Crystal & Case & Theory & Remark & Result \\
\hline
a-In–Ga–Zn–O with cation ratio In:Ga:Zn = 3:1:1 & O atom (neighbours In at 2.13 Å (which has 6 O), Ga at 2.13 Å (5 O), In at 2.16 Å (6 O), In at 2.17 Å (6 O)), melt-quench model no. 1, without defects, 1 eV smearing, energy calibration from the experimental ZnO peak position & LAK with a full core hole on r²SCAN geometries & such values missed their lab check; a learned potential made the glass & onset of the O K-edge absorption (where the cross-section reaches 0.25 Mb) 531.74 eV; centroid of the O K-edge absorption (over 528 to 548 eV) 538.35 eV; peak energy of the O K-edge absorption (1st of 3 peaks) 533.8 eV; peak energy of the O K-edge absorption (2nd of 3 peaks) 538.8 eV; peak energy of the O K-edge absorption (3rd of 3 peaks) 540.6 eV \\
amorphous In-Ga oxide (In:Ga = 1:1) & O atom (neighbours In at 2.16 Å (which has 6 O), In at 2.16 Å (6 O), In at 2.22 Å (5 O), In at 2.32 Å (4 O); 3.7 Å from the defect) at an O vacancy (charge 0; the missing O was bonded to 4 In; nearest metals In at 1.7 Å, In at 2.1 Å, In at 2.5 Å, In at 2.6 Å and Ga at 3.8 Å), 1 eV broadening, energy scale calibrated to ZnO's measured peak & r²SCAN with a full core hole & such values missed their lab check; a learned potential made the glass; includes a lasting rearrangement of the glass & onset of the O K-edge absorption (where the cross-section reaches 0.25 Mb) 531.46 eV; centroid of the O K-edge absorption (over 528 to 548 eV) 538.37 eV; peak energy of the O K-edge absorption (1st of 3 peaks) 533.3 eV; peak energy of the O K-edge absorption (2nd of 3 peaks) 536.0 eV; peak energy of the O K-edge absorption (3rd of 3 peaks) 540.9 eV \\
amorphous InGaZnO4 (cooled at 3 K/ps) & O atom (neighbours Ga at 1.82 Å (which has 4 O), Zn at 1.98 Å (5 O), Zn at 2.03 Å (4 O), In at 2.24 Å (6 O); 2.3 Å from the defect) at an O vacancy (charge +2; the missing O was bonded to 2 Ga and 2 Zn; nearest metals Ga at 2.1 Å, Zn at 2.2 Å, Zn at 2.3 Å, Ga at 2.3 Å and In at 3.4 Å), 1 eV broadening, energy scale calibrated to ZnO's measured peak & LAK with a full core hole on r²SCAN geometries & such values missed their lab check; a learned potential made the glass & onset of the O K-edge absorption (where the cross-section reaches 0.25 Mb) 531.92 eV; centroid of the O K-edge absorption (over 528 to 548 eV) 539.05 eV; peak energy of the O K-edge absorption (1st of 2 peaks) 534.7 eV; peak energy of the O K-edge absorption (2nd of 2 peaks) 540.8 eV \\
amorphous In-Ga-Zn oxide (In:Ga:Zn = 1:3:6) & O atom (neighbours Ga at 1.85 Å (which has 4 O), Zn at 1.93 Å (4 O), Zn at 1.99 Å (4 O), Zn at 2.13 Å (4 O)), defect-free, quenched sample 4, 1 eV broadening, energy scale calibrated to ZnO's measured peak & r²SCAN with a full core hole & such values missed their lab check; a learned potential made the glass & onset of the O K-edge absorption (where the cross-section reaches 0.25 Mb) 532.86 eV; centroid of the O K-edge absorption (over 528 to 548 eV) 538.56 eV; peak energy of the O K-edge absorption (1st of 2 peaks) 535.3 eV; peak energy of the O K-edge absorption (2nd of 2 peaks) 537.3 eV \\
a-In–Ga–Zn–O with cation ratio In:Ga:Zn = 4:2:3 & O atom (of a hydroxyl; neighbours Zn at 1.97 Å (which has 4 O), In at 2.15 Å (5 O), Zn at 2.24 Å (4 O); H at 1.005 Å; 1.0 Å from the defect) at interstitial H (charge +1; as a hydroxyl; nearest metals Zn at 2.4 Å, In at 2.5 Å, Zn at 2.6 Å, In at 2.7 Å and Ga at 3.0 Å), broadening width 1 eV, energies corrected to reproduce the experimental peak in ZnO & r²SCAN with a full core hole & such values missed their lab check; a learned potential made the glass & onset of the O K-edge absorption (where the cross-section reaches 0.25 Mb) 533.26 eV; centroid of the O K-edge absorption (over 528 to 548 eV) 539.48 eV; peak energy of the O K-edge absorption (1st of 2 peaks) 538.3 eV; peak energy of the O K-edge absorption (2nd of 2 peaks) 540.1 eV \\
a-In–Ga–Zn–O with cation ratio In:Ga:Zn = 5:1:3 & O atom (neighbours Ga at 1.85 Å (which has 4 O), Zn at 1.97 Å (4 O), In at 2.11 Å (5 O), Zn at 2.46 Å (3 O); 3.19 Å from the defect) at an O vacancy (charge 0; the missing O was bonded to 2 In and 2 Zn; nearest metals Zn at 1.7 Å, Zn at 1.8 Å, In at 2.4 Å, In at 2.7 Å and Zn at 2.7 Å), broadening width 1 eV, energies corrected to reproduce the experimental peak in ZnO & r²SCAN with a full core hole & such values missed their lab check; a learned potential made the glass & onset of the O K-edge absorption (where the cross-section reaches 0.25 Mb) 531.85 eV; centroid of the O K-edge absorption (over 528 to 548 eV) 538.40 eV; peak energy of the O K-edge absorption (the only peak) 534.9 eV \\
a-In–Ga–Zn–O with cation ratio In:Ga:Zn = 5:1:6 & O atom (neighbours Zn at 1.93 Å (which has 4 O), Zn at 1.94 Å (5 O), Zn at 1.94 Å (4 O), Zn at 2.10 Å (5 O)), melt-quench model no. 1, without defects, 1 eV smearing, energy calibration from the experimental ZnO peak position & LAK with a full core hole on r²SCAN geometries & such values missed their lab check; a learned potential made the glass & onset of the O K-edge absorption (where the cross-section reaches 0.25 Mb) 532.42 eV; centroid of the O K-edge absorption (over 528 to 548 eV) 538.53 eV; peak energy of the O K-edge absorption (1st of 2 peaks) 535.2 eV; peak energy of the O K-edge absorption (2nd of 2 peaks) 537.6 eV \\
a-In–Ga–Zn–O with cation ratio In:Ga:Zn = 4:1:1 & O atom (neighbours Zn at 1.92 Å (which has 5 O), In at 2.00 Å (5 O), In at 2.06 Å (6 O)), melt-quench model no. 2, without defects, 1 eV smearing, energy calibration from the experimental ZnO peak position & LAK with a full core hole on r²SCAN geometries & such values missed their lab check; a learned potential made the glass & onset of the O K-edge absorption (where the cross-section reaches 0.25 Mb) 531.48 eV; centroid of the O K-edge absorption (over 528 to 548 eV) 538.75 eV; peak energy of the O K-edge absorption (1st of 2 peaks) 535.6 eV; peak energy of the O K-edge absorption (2nd of 2 peaks) 544.2 eV \\
amorphous In-Ga-Zn oxide (In:Ga:Zn = 3:1:2) & hydroxyl's O at interstitial H (charge +1) & LAK with a full core hole on r²SCAN geometries & such values missed their lab check; a learned potential made the glass; some sites include a lasting rearrangement of the glass & onset of the O K-edge absorption (where the cross-section reaches 0.25 Mb, with 1 eV broadening, calibrated to ZnO's measured peak, mean over 16 sites) 533.48 eV; onset of the O K-edge absorption (where the cross-section reaches 0.25 Mb, with 1 eV broadening, calibrated to ZnO's measured peak, lowest of 16 sites) 533.04 eV; onset of the O K-edge absorption (where the cross-section reaches 0.25 Mb, with 1 eV broadening, calibrated to ZnO's measured peak, highest of 16 sites) 534.17 eV; scatter (1σ) of the onset of the O K-edge absorption (over 16 sites) 0.34 eV; onset of the O K-edge absorption (where the cross-section reaches 0.25 Mb, with 1 eV broadening, calibrated to ZnO's measured peak, mean over the 6 sites where it's bonded to 2 In and 1 Zn) 533.36 eV; onset of the O K-edge absorption (where the cross-section reaches 0.25 Mb, with 1 eV broadening, calibrated to ZnO's measured peak, mean over the 3 sites where it's bonded to 3 In) 533.32 eV \\
a-In-Ga-O (cation ratio In:Ga = 3:1) & O atom (of a hydroxyl; neighbours Ga at 1.91 Å (which has 4 O), In at 2.22 Å (6 O), In at 2.27 Å (6 O); H at 0.994 Å; 0.99 Å from the defect) at interstitial H (charge +1; as a hydroxyl; nearest metals Ga at 2.3 Å, In at 2.6 Å, In at 2.8 Å, In at 3.0 Å and In at 3.0 Å), broadening width 1 eV, energies corrected to reproduce the experimental peak in ZnO & LAK with a full core hole on r²SCAN geometries & such values missed their lab check; a learned potential made the glass & onset of the O K-edge absorption (where the cross-section reaches 0.25 Mb) 534.01 eV; centroid of the O K-edge absorption (over 528 to 548 eV) 539.81 eV; peak energy of the O K-edge absorption (1st of 2 peaks) 537.7 eV; peak energy of the O K-edge absorption (2nd of 2 peaks) 539.8 eV \\
a-In–Ga–Zn–O with cation ratio In:Ga:Zn = 2:1:2 & O atom (of a hydroxyl; neighbours Zn at 2.03 Å (which has 5 O), Zn at 2.10 Å (4 O), In at 2.23 Å (5 O); H at 0.976 Å; 0.98 Å from the defect) at interstitial H (charge +1; as a hydroxyl; nearest metals Zn at 2.5 Å, Zn at 2.6 Å, In at 2.8 Å, Zn at 2.9 Å and Zn at 3.0 Å), broadening width 1 eV, energies corrected to reproduce the experimental peak in ZnO & LAK with a full core hole on r²SCAN geometries & such values missed their lab check; a learned potential made the glass & onset of the O K-edge absorption (where the cross-section reaches 0.25 Mb) 533.84 eV; centroid of the O K-edge absorption (over 528 to 548 eV) 539.02 eV; peak energy of the O K-edge absorption (1st of 4 peaks) 535.9 eV; peak energy of the O K-edge absorption (2nd of 4 peaks) 537.2 eV; peak energy of the O K-edge absorption (3rd of 4 peaks) 539.1 eV; peak energy of the O K-edge absorption (4th of 4 peaks) 544.7 eV \\
a-In–Ga–Zn–O with cation ratio In:Ga:Zn = 1:3:2 & O atom (neighbours Ga at 1.87 Å (which has 4 O), Ga at 1.87 Å (4 O), Ga at 1.88 Å (4 O)), melt-quench model no. 4, without defects, 1 eV smearing, energy calibration from the experimental ZnO peak position & r²SCAN with a full core hole & such values missed their lab check; a learned potential made the glass & onset of the O K-edge absorption (where the cross-section reaches 0.25 Mb) 533.22 eV; centroid of the O K-edge absorption (over 528 to 548 eV) 538.82 eV; peak energy of the O K-edge absorption (1st of 2 peaks) 535.8 eV; peak energy of the O K-edge absorption (2nd of 2 peaks) 538.0 eV \\
a-In–Ga–Zn–O with cation ratio In:Ga:Zn = 2:1:1 & O atom (neighbours In at 2.07 Å (which has 5 O), In at 2.11 Å (5 O), In at 2.18 Å (6 O)), melt-quench model no. 1, without defects, 1 eV smearing, energy calibration from the experimental ZnO peak position & LAK with a full core hole on r²SCAN geometries & such values missed their lab check; a learned potential made the glass & onset of the O K-edge absorption (where the cross-section reaches 0.25 Mb) 530.79 eV; centroid of the O K-edge absorption (over 528 to 548 eV) 538.12 eV; peak energy of the O K-edge absorption (1st of 3 peaks) 532.6 eV; peak energy of the O K-edge absorption (2nd of 3 peaks) 537.3 eV; peak energy of the O K-edge absorption (3rd of 3 peaks) 539.6 eV \\
a-In–Ga–Zn–O with cation ratio In:Ga:Zn = 1:1:4 & O atom (of a hydroxyl; neighbours Ga at 1.92 Å (which has 4 O), Zn at 2.09 Å (4 O), Zn at 2.14 Å (4 O); H at 1.004 Å; 1.0 Å from the defect) at interstitial H (charge +1; as a hydroxyl; nearest metals Ga at 2.5 Å, Zn at 2.5 Å, Zn at 2.5 Å, Zn at 2.6 Å and Zn at 2.9 Å), broadening width 1 eV, energies corrected to reproduce the experimental peak in ZnO & r²SCAN with a full core hole & such values missed their lab check; a learned potential made the glass & onset of the O K-edge absorption (where the cross-section reaches 0.25 Mb) 534.19 eV; centroid of the O K-edge absorption (over 528 to 548 eV) 539.35 eV; peak energy of the O K-edge absorption (1st of 2 peaks) 537.6 eV; peak energy of the O K-edge absorption (2nd of 2 peaks) 539.7 eV \\
a-In-Zn-O (cation ratio In:Zn = 1:1) & O atom (of a hydroxyl; neighbours Zn at 2.08 Å (which has 4 O), Zn at 2.08 Å (4 O), Zn at 2.23 Å (4 O); H at 0.971 Å; 0.97 Å from the defect) at interstitial H (charge +1; as a hydroxyl; nearest metals Zn at 2.5 Å, Zn at 2.6 Å, Zn at 2.6 Å, Zn at 2.7 Å and Zn at 2.7 Å), broadening width 1 eV, energies corrected to reproduce the experimental peak in ZnO & r²SCAN with a full core hole & such values missed their lab check; a learned potential made the glass; the structure isn't a minimum in HSE06; includes a lasting rearrangement of the glass & onset of the O K-edge absorption (where the cross-section reaches 0.25 Mb) 533.60 eV; centroid of the O K-edge absorption (over 528 to 548 eV) 539.20 eV; peak energy of the O K-edge absorption (1st of 2 peaks) 535.4 eV; peak energy of the O K-edge absorption (2nd of 2 peaks) 543.3 eV \\
a-In-Zn-O (cation ratio In:Zn = 1:3) & mean spectrum of 8 random O atoms, melt-quench model no. 2, without defects, 1 eV smearing, energy calibration from the experimental ZnO peak position & r²SCAN with half a core hole & such values missed their lab check; a learned potential made the glass & onset of the O K-edge absorption (where the cross-section reaches 0.25 Mb) 531.48 eV; centroid of the O K-edge absorption (over 528 to 548 eV) 538.66 eV; peak energy of the O K-edge absorption (1st of 2 peaks) 534.6 eV; peak energy of the O K-edge absorption (2nd of 2 peaks) 537.6 eV \\